| Formula | Space group | Method | Volume [Å³ per atom] |
|---|---|---|---|
| monoclinic Ti2NiPt3Si2 | Pm, no. 6 | SevenNet-l3i5 (machine-learned potential) | 15.3 |